formula  symmetry  case  method  remark  magnetization M [μB per atom]
Co2Pt2NiAl  -  thin film exposing the (010) face, about 7 Å thick, orientation given in the ordered crystal's axes, with iron in place of the outermost aluminum  HSE06  -  1.2
Mn2HfWO8 (010) surface  #65  thickness t = 3.5 Å  PBEsol+SOC  not the ground state  0.7